Calculated properties

Cl occupying the oxygen site in amorphous 3:1:1 In-Ga-Zn oxide was studied in HSE06 (remark: a learned potential made the glass; not checked against measurements; some of the neutral vacancies are shallow in r2SCAN, and may ionise in a larger cell), where its standard deviation over sites of the Fermi level, counted upwards from the conduction band minimum, at which the ion takes two electrons and parts into a neutral O vacancy and a distant ion (charge +1) equals 0.37 eV.